First-principles data

r2SCAN+rVV10 run on Ru2FeAl (Fm-3m) finished: formation enthalpy = -0.38 eV atom⁻¹
r2SCAN+U run on Sr₂CoTiO₆ (Fm3̄m) finished: atomic volume = 11.2 Å^3/atom